Calculated properties

BaSrRu2O6 in Imm2
functional: GGA-PBE
lattice constant a: 5.646 Å
lattice constant b: 7.979 Å
lattice constant c: 5.691 Å

Ga2Al2P3As in Cm
functional: GGA-PBE
lattice constant a: 13.05 Å
lattice constant b: 3.933 Å
lattice constant c: 6.815 Å

cubic Mg2CoO4 in Fd-3m, No. 227, Ni_Co defect, substitution level 1/4
functional: GGA-PBE
lattice constant a: 8.409 Å
mean distance from the doped site to its 4 nearest neighbours: 1.858 Å
change in volume per atom: 0.061 %

rhombohedral ordered K0.8Na0.2Cl in R-3m, No. 166
functional: GGA-PBE
lattice constant a: 4.406 Å
lattice constant c: 54.32 Å